Calculated properties

Rh cluster with 6 atoms on Cu(100), most stable configuration found, no reaction with the surface by PBEsol (remark: the same calculation in r2SCAN+rVV10 missed its lab check) → energy gain per atom on clustering of isolated adatoms (positive if clustering is favourable) 0.85 eV, detachment energy of one atom to an isolated adatom 1.61 eV, formation energy per atom relative to the bulk metal 0.96 eV, cohesive energy per atom of the adsorbed cluster, including its bonding to the surface, vs. free atoms (positive = bound) 5.71 eV, binding energy relative to separate adsorbed clusters of 3 and 3 atoms (positive if bound) 1.98 eV
non-crystalline In-Ga oxide of metal composition In:Ga = 2:1, In atom (bonded to 6 O; 3.70 Å from the defect) at an O vacancy holding one H (charge +1; as H on metal; the missing O was bonded to 1 In and 2 Ga; nearest metals Ga at 2.1 Å, Ga at 2.5 Å, In at 3.1 Å, Ga at 3.2 Å and Ga at 3.6 Å) by HSE06 on r2SCAN geometries (remark: such values missed their lab check, which had only other elements; a learned potential made the glass) → C_Q(¹¹⁵In) -130 MHz
Co (P63/mmc), free-standing 0.85 nm diameter [0001] nanowire, 22 atoms per repeat by RPBE on rescaled PBEsol geometries (remark: not checked against measurements) → per-atom excess energy E_exc vs. bulk (0 K) 0.726 eV/atom, energy relative to bulk, normalised to the nominal surface area (T = 0 K) 2.29 J/m2
CH3CH(CH3)OH* → CH3CH(CH3)O* + H* on C49 TiSi2(021) (Si-terminated, a < c < b setting) by harmonic transition-state theory on r2SCAN+rVV10//rev-vdW-DF2 (remark: the same calculation in rev-vdW-DF2 missed its lab check on barriers) → log10 k_fwd (s⁻¹) at 200 °C 10.1, log10 k_fwd (s⁻¹) at 300 °C 10.5, log10 k_fwd (s⁻¹) at 400 °C 10.8, log10 of the reverse reaction rate per site in s⁻¹ at unit coverages and 300 °C -3.8, log10 of the reactive sticking probability at 300 °C -0.4
GaAs(110) with an overlayer of HfO2, mean line of the regular Hf atoms inside the amorphous HfO2 in a stack by PBEsol on HSE06 geometries (remark: one small model of the interface; the frozen core made Hf's shifts 21% too large in test molecules) → 1σ site-to-site variation in initial-state ΔBE(Hf 4f) 0.19 eV
Ti2ReB2 (P4/mbm), r2SCAN structure by PBEsol + Boltzmann transport with a constant mean free path (remark: the same calculation in r2SCAN missed its lab check; so anisotropic that a polycrystal's value can lie far from the mean) → 295 K Hall concentration (unsigned, from the mean Hall coefficient) 5.87 ×10²² cm⁻³, Hall-effect mobility at 295 K per nm of carrier mean free path 0.590 cm²/Vs
NiSi(001)-Si (MnP prototype), flat clean surface, surface termination: first layer 0.59 Å above second layer ((Ni)), surface unit cell area 103 Å² by r2SCAN + Boltzmann transport (remark: this method missed its lab check on pure metals; the bare face reconstructs in this cell) → 1 - p (0 for a specular surface) 0.427, Δρ·d per surface, thick-film limit, averaged over current directions 7.55 μΩ cm nm, excess resistivity × film thickness per surface, thick-film limit, for current flow along [010] 8.83 μΩ cm nm, excess resistivity × film thickness per surface, thick-film limit, for current flow along [100] 6.24 μΩ cm nm, complement of the specularity parameter, 1 - p, before structural relaxation (0 for specular scattering) 0.180, slope of film resistivity versus inverse thickness per surface, thick-film limit, if surface scattering were fully diffuse 17.67 μΩ cm nm
missing O atom near the interface of amorphous HfO2 with amorphous In3GaZn2O8, a-In3GaZn2O8 side, 6.6 Å from interface 2, local coordination 1 Ga + 1 In + 1 Zn, Fermi level at the valence band maximum of a-In3GaZn2O8, O2 molecule reference by r2SCAN (remark: one site in one model; not checked against measurements) → E_f (q = 0) 3.59 eV
a-InGaZnO (In:Ga:Zn = 2:1:2), Zn atom (bonded to 5 O; 3.80 Å from the defect) at interstitial H (charge -1; as H on metal; nearest metals Zn at 1.8 Å, In at 1.8 Å, Zn at 3.0 Å, Ga at 3.0 Å and In at 3.0 Å) by r2SCAN (remark: such values missed their lab check; a learned potential made the glass; usually not the lowest form at this charge; includes a lasting rearrangement of the glass) → ⁶⁷Zn quadrupolar coupling constant C_Q 10.3 MHz, asymmetry ηQ of the quadrupole coupling tensor 0.39
TiN(100) (clean surface), reaction SiMe2(nBu)(NMe2) → C8H20NSi* + H* (by C-H scission, with the H going to the surface's N; SiMe2(nBu)(NMe2) = butyl(dimethylamino)dimethylsilane), 1.16 nm² surface unit cell by RPBE//r2SCAN+rVV10 (remark: r2SCAN+rVV10 missed its lab check on barriers; crowded by its periodic images) → energy barrier with respect to the adsorbed state 1.35 eV, energy of the transition state with respect to the separated reactants 2.28 eV
gas-phase reaction NbH(NMe2)4 → Nb(NMe2)3 + HNMe2 by transition-state theory on r2SCAN-D4//PBE0-D3(BJ) (remark: not checked against measurements; the saddle lies below the separated products; the products need a change of spin) → decadic logarithm of k∞ in s⁻¹ at a temperature of 200 °C -3.8, decadic logarithm of k∞ in s⁻¹ at a temperature of 300 °C -0.9, decadic logarithm of k∞ in s⁻¹ at a temperature of 400 °C 1.2
rutile TiO2 with 2 O replaced by N, plus 1 O vacancy, per 16 formula units, lowest-energy configuration in the search, zero-stress geometry, symmetry Cm, a ≤ b along the parent rutile axes by PBEsol on r2SCAN+rVV10 geometries (remark: not checked against measurements) → average nitrogen Born charge along a -3.12 e, mean Born effective charge Z*bb of N -3.12 e, mean Z*cc(N) -4.19 e
Rh(111) clean surface, reaction H2 → H* + H* (dissociative adsorption), surface cell area 0.99 nm² by r2SCAN+rVV10 (remark: r2SCAN+rVV10's magnetism here may be an artefact) → zero-point vibrational contribution to the activation energy out of the adsorbed precursor state -0.05 eV, zero-point energy correction to the transition-state energy relative to the separated reactants 0.02 eV, zero-point energy correction to the adsorption energy before reaction 0.07 eV, zero-point correction to ΔE_rxn, from the separated reactants to the product 0.05 eV
single Al-for-Ti substitution 5.1 Å under the mixed Si–Ti termination of TiSi(210), axes b < c < a by BEEF-vdW on rescaled rev-vdW-DF2 geometries (remark: the same calculation in rev-vdW-DF2 missed its lab check on pure metals) → formation energy of substitutional Al on the Ti site (referenced to the elemental solids) 2.69 eV
the gas-phase reaction CH3C(CH2)CH3 → CH3C(CH2)CH2 + H by r2SCAN+rVV10//PBE0-D3(BJ) → ΔH_298K of reaction 346.5 kJ/mol
Mo(N(CH3)2)3(NH3) adsorbed on Mo/N-terminated β-Mo2N(001) by rev-vdW-DF2 → net Bader charge of the adsorbate -0.52 e, ΔWF on adsorption, 1.62 nm² per adsorbate -1.33 eV, highest-frequency harmonic mode of the adsorbate 3444 cm-1
non-crystalline In-Zn oxide of metal composition In:Zn = 1:3, O atom (neighbours Zn at 1.92 Å (which has 4 O), Zn at 1.93 Å (4 O), Zn at 1.96 Å (4 O), Zn at 2.02 Å (5 O)), melt-quench model no. 1, without defects, 1 eV smearing, energy calibration from the experimental ZnO peak position by r2SCAN with a full core hole (remark: such values missed their lab check; a learned potential made the glass) → O K-edge absorption onset at a cross section of 0.25 Mb 532.32 eV, O K-edge XAS intensity-weighted average energy (IWAE, 528–548 eV) 538.92 eV, X-ray absorption peak energy Ep (O K edge, 1st of 3 peaks) 534.3 eV, O K-edge XAS peak position (peak 2 of 3) 536.4 eV, energy of the 3rd of 3 peaks in the O K-edge XAS spectrum 538.4 eV
the gas-phase reaction Si(CH3)3(OCH(CH2N(CH3)2)(CH3)) → CH3N(CH3)CH2CHCH2 + Si(CH3)3(OH) by rev-vdW-DF2//PBE0-D3(BJ) (remark: the same calculation in ωB97M-V missed its lab check on main-group barriers) → ΔH‡(298 K), single step 224.5 kJ/mol
OH-terminated disordered RuO2 layer on Ru(0001) at 3.8 OH/nm², modelling native ruthenium oxide, bis(dimethylamino)dimethylsilane adsorbed, 10 Pa gas pressure, 1.57 nm² cell by transition-state theory on optB88-vdW//r2SCAN+rVV10 (remark: not checked against measurements; includes a change of the surface's moments; includes a rearrangement of the surface; its electronic state is in doubt; one patch of a glass that a learned potential made) → common logarithm of the fraction of sites occupied by the intact molecule at equilibrium at 250 °C, disregarding reactions -2.2
gaseous CoBr, name: cobalt monobromide by r2SCAN-D4//ωB97X-D3(BJ) (remark: not checked against measurements) → VEA 1.55 eV
hydrogenated a-SiCN containing 21 atom % H (Si46N32C26H28 supercell), reaction Si-H + H2O → Si-OH + H2 of one molecule with one Si-H bond, 3 typical bonds, averaged by rev-vdW-DF2 on r2SCAN+rVV10 geometries (remark: barely checked against measurements; the glass is a bond-switching model; this glass's gap and easiest reactions may be those of defects; probably about 0.2 eV too low, to judge by coupled cluster on molecules; many such bonds gave no path) → ETS (vs. free gas + empty glass) 1.46 eV, ΔE‡ relative to the molecule's lowest minimum beside the bond 1.77 eV
Ru(0001) slab with an ordered (2×2) overlayer of O adatoms in threefold hcp positions (¼ monolayer), surface Ru atom (bonded to 9 Ru, and to F of the adsorbate; 1.2 Å below the adsorbate-free surface's top heavy atom) beside intact adsorbed SiMe3F, adsorbed at a surface density of 0.99 × 10¹⁴ per cm² by PBEsol ΔSCF on r2SCAN+rVV10 geometries (remark: its lab check passed, but had no case like this) → Ru 3d5/2 XPS peak position on a Fermi-referenced binding-energy scale calibrated with one measured line 279.69 eV, XPS chemical shift of Ru 3d5/2 from the substrate component -0.30 eV
α-cristobalite SiO2(101) with 4.9 single silanols per nm², reaction O-MoCl2(OH)2* + H2O → O-MoCl(OH)3* + HCl (co-reactant's ligand exchange; following O-H* + MoCl5 → O-MoCl4* + HCl and then O-MoCl4* + H2O → O-MoCl3(OH)* + HCl and then O-MoCl3(OH)* + H2O → O-MoCl2(OH)2* + HCl; the grafted Mo is bonded to one O of the surface), 1.63 nm² cell by ωB97M-V//r2SCAN+rVV10 (remark: r2SCAN+rVV10 missed its lab check on barriers; a lower path may exist; other bonds change too) → activation energy with respect to the adsorbed reactant 0.83 eV, ETS − E(separated reactants) 0.01 eV, reverse barrier height with respect to an intermediate 0.53 eV, maximum uphill energy along the full pathway through desorption, from any state to any later one 1.01 eV
wurtzite Al0.75Sc0.25N alloyed with Y at 8.33% of the cation sites, (0001) film, +2% biaxial strain, one Al32Sc12Y4N48 SQS by r2SCAN+rVV10 → density 3.525 g cm⁻³, effective polar phonon wavenumber perpendicular to c 571 cm-1, ω_eff,∥ of the polar phonons (∥ c) 442 cm-1
the gas-phase dissociative ionization e⁻ + SeCl(OMe) → SeCl + OCH3⁺ (rearranged) + 2 e⁻ by CCSD(T)//ωB97X-D3(BJ) (remark: not checked against measurements) → Eth (thermochemical, 0 K) 9.54 eV
H-covered Si(001)-2×1, strained by +1.5% in its plane, reaction SiCl2(g) + H* → SiHCl2* (insertion in a surface bond) at a surface Si atom, 2.44 nm² cell by r2SCAN+rVV10 (remark: not checked against measurements) → pre-reaction adsorption energy, negative when bound -0.67 eV, E_rxn (product vs. separated reactants) -2.04 eV
free-standing ZrO2 slab (parent phase: polar orthorhombic Pca21, orientation: (101), cation layers: 12), polarization along the c axis, (1×2) surface cell, 1 O²⁻ added to the positive side and 1 removed from the negative side per 74 Å² by one-shot HSE06 on r2SCAN+rVV10 orbitals and geometries (remark: not checked against measurements; rough, as the bare film leaves this phase) → total-energy difference from the pristine slab per charge pair introduced at the surfaces (negative = stabilizing) -0.990 eV
layered hexagonal (held flat) AlN with Ca on 8.33% of the cation sites and Si on 8.33% of the cation sites, clamped to the wurtzite phase's (0001) plane at -1% biaxial strain, one quasi-random Al40Ca4Si4N48 cell by r2SCAN+rVV10 → mean Bader net atomic charge on aluminum 2.52 e, mean Bader net atomic charge on calcium 1.33 e, mean Bader net atomic charge on silicon 3.17 e, mean Bader net atomic charge on nitrogen -2.47 e
gas-phase dissociative ionization e⁻ + iPrNH2 → CH3CHNH2⁺ + CH3 + 2 e⁻, parent molecule: isopropylamine by PBE0-D3(BJ)//ωB97X-D3(BJ) → Eth (thermochemical, 0 K) 9.09 eV
splitting of surface-bound MoOCl4 into surface-bound MoOCl3 and one chlorine adatom on the molybdenum/silicon-terminated (110) face of tetragonal MoSi2 by harmonic transition-state theory on RPBE//rev-vdW-DF2 (remark: it probably has a faster way to split) → log10 k_fwd (s⁻¹) at 200 °C 9.3, log10 k_fwd (s⁻¹) at 300 °C 9.9, log10 k_fwd (s⁻¹) at 400 °C 10.2, log10 of the reverse reaction rate per site in s⁻¹ at unit coverages and 300 °C 3.4, log10 of the reactive sticking probability at 300 °C 0.0
tetragonal (P42/nmc) Hf0.5Zr0.5O2 with Be on 3.12% of the cation sites and compensating vacancies on 1.56% of the O sites, clamped to the polar phase's (001) plane at 0% biaxial strain, in its own lowest orientation, one quasi-random Zr16Hf15BeO63 cell by r2SCAN+rVV10 (remark: the tetragonal cell is distorted, and is tetragonal only on average) → average effective coordination number of Be 3.9, mean bond length at Be sites 1.663 Å, average effective coordination number of Hf 6.4, mean bond length at Hf sites 2.122 Å, average effective coordination number of Zr 6.4, mean bond length at Zr sites 2.141 Å
h-BN, substitutional Ce on the B site, under the most favourable growth conditions for the dopant, Δμ_Ce = -1.67 eV and Δμ_B = -0.91 eV relative to the elemental phases by r2SCAN+rVV10 with HSE06 band edges (remark: not converged with the cell's size; not checked against measurements) → formation energy at the VBM for charge state +1 2.09 eV, formation energy at the VBM for charge state 0 4.64 eV, formation energy at the VBM for charge state -1 9.27 eV, formation energy at the VBM for charge state -2 14.79 eV, ΔHf (EF = E_VBM + Eg/2) 4.64 eV